Computed values

At the r2SCAN level, RbOH (rubidium hydroxide) (space group Cmcm) shows a calculated bandgap energy of 3.80 eV.